Simulation summary

| Crystal | System | Theory | Remark | Stable charge state with the Fermi level at the valence band maximum of bixbyite In$_2$O$_3$ [e] | Most stable charge state for E$_F$ at the bixbyite In$_2$O$_3$ CBM [e] |
|---|---|---|---|---|---|
| C_O + H near the a-Al$_2$O$_3$/bixbyite-In$_2$O$_3$(001) interface | within non-crystalline Al$_2$O$_3$, 0.4 Å from interface no. 1 | DFT (r2SCAN) | one site in one model; shallow levels aren't counted; the passivant doesn't stay bonded at the defect; a nearby site is lower; a lower state of another sort isn't counted; includes a wider rearrangement of the stack; its depth differs with its charge | 7 | 5 |